{"compound": "CH₂CCHC/Rh(100) adsorption system", "method": "RPBE//rev-vdW-DF2", "remark": "the same calculation in rev-vdW-DF2 missed its lab check", "formation energy (against CH4(g) and H2(g)) [eV]": 5.23}
{"compound": "CH₃C(CH₂)NC(CH₂)NCH(CH₂)CH₂* on NiSi(010) (Ni/Si termination, cell with b < a < c)", "method": "r²SCAN+rVV10//rev-vdW-DF2", "remark": "the same calculation in rev-vdW-DF2 missed its lab check", "formation energy (against CH4(g), NH3(g) and H2(g)) [eV]": 6.59}
{"compound": "N on O's site near the interface of SiO2 on Si(001)", "system": "0.3 Å into the Si from interface 2, at a site bonded to 2 Si, Fermi level at the VBM of Si, against N2 molecules and O2 molecules", "method": "r2SCAN", "remark": "one site in one model; includes a wider rearrangement of the stack; its depth differs with its charge; not checked against measurements", "formation energy (charge +1) [eV]": 4.34}
{"compound": "H adatom added to Al/Ni-terminated NiAl(110) precovered with H at 14.9 nm⁻²", "system": "slab cell with a surface area of 0.94 nm²", "method": "r²SCAN+rVV10//rev-vdW-DF2", "remark": "the same calculation in rev-vdW-DF2 missed its lab check on clean surfaces; the layer rearranges into a higher form than its reference, and a lower one may exist", "formation energy (against H2(g)) [eV]": -0.22, "change in adsorption energy from the clean surface (positive if weaker) [eV]": 0.23}
{"compound": "Hf(CH3O)(MeCp)2(NH3) adsorbed on Hf/N-terminated HfN(100)", "method": "r²SCAN+rVV10//rev-vdW-DF2", "remark": "the same calculation in rev-vdW-DF2 missed its lab check", "formation energy (against Hf(s), CH4(g), H2O(g), NH3(g) and H2(g)) [eV]": 9.49}
{"compound": "O at an interstitial site near the interface between (11̄00)-oriented 4H-SiC and its SiO₂ overlayer", "system": "1.8 Å into the 4H-SiC from interface 2, bonded to 1 C + 1 Si at charge +2, bonded to 3 Si at charge -2, Fermi level at the VBM of 4H-SiC, against O2 molecules", "method": "r2SCAN", "remark": "one site in one model; includes a wider rearrangement of the stack; not checked against measurements", "formation energy (charge -1) [eV]": 2.98}
{"compound": "COH adsorbed on Al/Cu-terminated η2-CuAl(001) (axes b < c < a)", "method": "RPBE//rev-vdW-DF2", "remark": "the same calculation in rev-vdW-DF2 missed its lab check", "formation energy (against CH4(g), H2O(g) and H2(g)) [eV]": 3.26}
{"compound": "SiOC(CH₃)(CHC(CH₃)(O)) on CoSi₂(110), mixed Co/Si termination", "method": "optB88-vdW//rev-vdW-DF2", "remark": "the same calculation in rev-vdW-DF2 missed its lab check", "formation energy (against CH4(g), H2O(g), SiH4(g) and H2(g)) [eV]": 3.62}